Simulation summary

Cs$_{2}$MoSe$_{4}$ in Pnma, No. 62 by r2SCAN+rVV10 → V/N 35.8 Å^3/atom
La3Tb2Mg3 in Pn-3m by GGA-PBE → V/N 31.1 Å^3/atom
Co$_{2}$CuSe$_{2}$ in I4/mmm, No. 139 by r2SCAN meta-GGA → V/N 21.2 Å^3/atom
Na$_{2}$SnTe$_{5}$Y$_{2}$ in R3m, No. 160 by r2SCAN meta-GGA → V/N 32.2 Å^3/atom